DFT results

Calculations on Ni2B (dinickel boride) in #140 (-2.4% [001] uniaxial strain) with WC yield a calculated band gap of 0.0 eV. Experiment gives unstrained Ni2B (I4/mcm) a band gap of 0 eV (metallic, no gap).